DFT results

Q: What does r²SCAN give for ScTaGe (No. 139)?
A: The density is 8.74 g cm⁻³, the E_hull (compound itself excluded from the hull) is 23 meV per atom, the atomization energy per atom is 5.93 eV atom⁻¹ and the electronic density of states at the Fermi level N(E_F) is 0.67 per eV per atom.

In experiments on As2Te3 (C2/m), the density is 6.25 g/cm³ (monoclinic) and the cohesive energy is 2.64 eV per atom (heats of formation).
Q: What does r2SCAN+rVV10 give for alpha-As2Te3 (C2/m)?
A: The density is 6.04 g cm⁻³, the E_hull (compound itself excluded from the hull) is -7 meV per atom and the atomization energy per atom is 2.73 eV atom⁻¹.

Task: estimate the r²SCAN result for NbRh₂ (No. 65).
Answer: density 11.08 g cm⁻³, E_hull (compound itself excluded from the hull) -13 meV per atom, atomization energy per atom 6.32 eV atom⁻¹ and electronic density of states at the Fermi level N(E_F) 0.57 per eV per atom

Q: What does r2SCAN+rVV10 give for Sn4SbTe7 (P-3m1)?
A: The density is 6.43 g cm⁻³, the E_hull (compound itself excluded from the hull) is 5 meV per atom, the atomization energy per atom is 3.07 eV atom⁻¹ and the electronic density of states at the Fermi level N(E_F) is 0.45 per eV per atom.

Q: What does r2SCAN+rVV10 give for Bi₂SnO₅ (No. 62)?
A: The density is 8.57 g cm⁻³, the E_hull (compound itself excluded from the hull) is 90 meV per atom and the atomization energy per atom is 4.36 eV atom⁻¹.

Q: What does r²SCAN give for Ca2ZnGe3 (P63/mmc)?
A: The density is 4.52 g cm⁻³, the E_hull (compound itself excluded from the hull) is 17 meV per atom, the atomization energy per atom is 3.46 eV atom⁻¹ and the electronic density of states at the Fermi level N(E_F) is 0.11 per eV per atom.

Task: estimate the r²SCAN result for Sc4BS3 (Cmmm).
Answer: density 3.47 g cm⁻³, E_hull (compound itself excluded from the hull) 21 meV per atom, atomization energy per atom 5.68 eV atom⁻¹ and electronic density of states at the Fermi level N(E_F) 0.23 per eV per atom

In the lab, Na2CrO4 (Cmcm) shows a density of 2.723 g/cm³ (given as specific gravity) and a cohesive energy of 2950.1 kJ/mol (298 K).
Task: estimate the r²SCAN result for Na₂CrO₄ (No. 63).
Answer: density 2.86 g cm⁻³, E_hull (compound itself excluded from the hull) -134 meV per atom and atomization energy per atom 4.49 eV atom⁻¹

Q: What does r²SCAN give for Ag₂CdSiS₄ (No. 7)?
A: The density is 4.51 g cm⁻³, the E_hull (compound itself excluded from the hull) is -16 meV per atom and the atomization energy per atom is 3.49 eV atom⁻¹.

Task: estimate the r²SCAN result for Sm₂Mn₂O₇ (No. 227).
Answer: density 6.84 g cm⁻³ and E_hull (compound itself excluded from the hull) -20 meV per atom

Task: estimate the r2SCAN+rVV10 result for pyrite-type GeN₂ (No. 205).
Answer: density 6.57 g cm⁻³, E_hull (compound itself excluded from the hull) 272 meV per atom and atomization energy per atom 4.46 eV atom⁻¹

Q: What does r²SCAN give for TiW₃N₄ (No. 221)?
A: The density is 13.57 g cm⁻³, the E_hull (compound itself excluded from the hull) is 539 meV per atom and the electronic density of states at the Fermi level N(E_F) is 0.58 per eV per atom.

Q: What does r2SCAN+rVV10 give for chalcopyrite BeSnAs₂?
A: The density is 5.23 g cm⁻³, the E_hull (compound itself excluded from the hull) is -77 meV per atom and the atomization energy per atom is 3.61 eV atom⁻¹.

Task: estimate the r2SCAN+rVV10 result for BiScS₃ (No. 62).
Answer: density 5.01 g cm⁻³, E_hull (compound itself excluded from the hull) 8 meV per atom and atomization energy per atom 4.52 eV atom⁻¹

Task: estimate the r2SCAN+U result for CsCrV₂O₇ (No. 13).
Answer: density 4.52 g cm⁻³ and E_hull (compound itself excluded from the hull) 14 meV per atom

Task: estimate the r²SCAN result for La₄IrO₇ (No. 12).
Answer: density 7.66 g cm⁻³, atomization energy per atom 6.71 eV atom⁻¹ and electronic density of states at the Fermi level N(E_F) 0.17 per eV per atom